crystal  theory  remark  valence offset (film less substrate) [eV]  conduction offset (film less substrate) [eV]  lab value
cubic LiBr(100)/cubic KMgH3(110) heterojunction, lattice match 2  r²SCAN+rVV10 with HSE06 band edges  -  -0.636  1.88  -
R-3 MgPSe3(0001) on Fm-3m HfO2(111)  r²SCAN+rVV10 with HSE06 band edges  -  0.839  -1.59  -
cubic NaF(100)/hexagonal MoSe2(0001) heterojunction  r²SCAN+rVV10 with HSE06 band edges  -  -3.22  4.21  -
cubic KCl(100)/cubic AgCl(100) heterojunction  r²SCAN+rVV10 with HSE06 band edges  -  -1.90  2.34  -
SiO2(100) [P4_12_12]/orthorhombic Zn2SnO4(100) [spinel (110)] heterojunction, lattice match 2  r²SCAN+rVV10 with HSE06 band edges  -  -1.57  3.17  -
P-421m AgYTe2(100) on I4/m Ba2CaWO6(112)  r²SCAN+rVV10 with HSE06 band edges  -  3.41  0.606  -
Fm-3m NaCl(100) on C2/m AlNbO4(001)  r²SCAN+rVV10 with HSE06 band edges  -  0.623  2.19  -
cubic Ar(100)/tetragonal WO3(001) heterojunction  r²SCAN+rVV10 with HSE06 band edges  -  -2.50  6.25  -
P42/mnm SnO2(110) on Fd-3m Si(111), fit 4  r²SCAN+rVV10 with HSE06 band edges  -  -2.66  -0.920  -
tetragonal ZnGeP2(100)/triclinic HfZrO4(001) [baddeleyite (001)] heterojunction  r²SCAN+rVV10 with HSE06 band edges  -  3.74  0.240  -
trigonal HfS2(0001)/InSe(0001) [P6_3/mmc] heterojunction, lattice match 2  r²SCAN+rVV10 with HSE06 band edges  -  -0.978  -0.253  -
Fm-3m LiF(100) on R3m BaTiO3(11-20)  r²SCAN+rVV10 with HSE06 band edges  -  -2.44  5.75  -
cubic NaF(100)/cubic Lu2O3(100) heterojunction  r²SCAN+rVV10 with HSE06 band edges  -  -3.40  -0.283  -
tetragonal ZrO2(100)/SiC(110) [F-43m] heterojunction  r²SCAN+rVV10 with HSE06 band edges  -  -3.39  0.0826  the interface of SiC with ZrO2: conduction band offset = 1.6 eV (ZrO2's edge is the higher, film, SiC is 4H polytype)
I4/mcm TlInSe2(211) on R-3m RbPrSe2(10-11)  r²SCAN+rVV10 with HSE06 band edges  4f levels left out  0.664  -0.902  -
Pnma SnSe(100) on I222 Ag2BaSnSe4(010)  r²SCAN+rVV10 with HSE06 band edges  -  0.203  0.313  -